orthorhombic BaBr2(001)/cubic GeTe(100) heterojunction / r2SCAN+rVV10 with HSE06 band edges / valence band offset of BaBr2 with respect to GeTe -2.44 eV / conduction band offset of BaBr2 with respect to GeTe 2.47 eV
Bi2Se3/MgPSe3 heterobilayer / HSE06 with r2SCAN's spin-orbit shift / calculated band gap of MgPSe3 3.04 eV / calculated band gap of Bi2Se3 0.915 eV
P63/mmc Ru(0001) on I4/mmm Ba4As2O(110) / r2SCAN+rVV10 (remark: this method failed a lab check: work of separation) / ideal work of separation (W_sep) 1.40 J/m²
cubic Ti3InN(100)/cubic GeTe(100) stack / r2SCAN+rVV10 with HSE06 band edges (remark: this method failed a lab check: a barrier's change between two metals on one substrate) / Schottky barrier height for electrons 0.442 eV / Schottky barrier height for holes -0.160 eV
hexagonal Ti4AlC3 (#194) / r²SCAN / net magnetization 0.00 μB/atom
hexagonal Mg3BN3(10-10)/tetragonal HfO2(100) heterojunction / r2SCAN+rVV10 with HSE06 band edges / valence band offset of Mg3BN3 with respect to HfO2 1.97 eV / conduction band offset of Mg3BN3 with respect to HfO2 -1.76 eV
orthorhombic K2Se3(010)/tetragonal XeIF7(001) interface / r2SCAN+rVV10 / ideal work of separation (W_sep) 1.09 J/m² / shortest film–substrate distance 2.52 Å / interface dipole potential -5.07 eV
trigonal CaZn2As2(10-11)/hexagonal ZnO(10-10) heterojunction / r2SCAN+rVV10 with HSE06 band edges / valence band offset of CaZn2As2 with respect to ZnO 2.55 eV / conduction band offset of CaZn2As2 with respect to ZnO 1.24 eV
cubic Pt(110)/tetragonal W5Si3(110) interface, lattice match 3 / r2SCAN+rVV10 / ideal work of separation (W_sep) 5.28 J/m² / shortest film–substrate distance 2.27 Å / contact potential difference V_CPD 0.484 eV
rhombohedral LaAlO3(01-12)/tetragonal Cu2CdSnS4(001) interface / r2SCAN+rVV10 / shortest film–substrate distance 1.88 Å
InxGa1−xN (x = 0.0625)/AlxGa1−xN (x = 0.3125) heterostructure, strained to GaN (0001) / HSE06+SOC (remark: this method failed a lab check: barrier for holes) / valence band offset of In0.0625Ga0.9375N with respect to Al0.3125Ga0.6875N 0.312 eV
MoSSe/HfSeS heterobilayer / HSE06 with r2SCAN's spin-orbit shift / calculated band gap of HfSeS 1.41 eV / calculated band gap of MoSSe 1.94 eV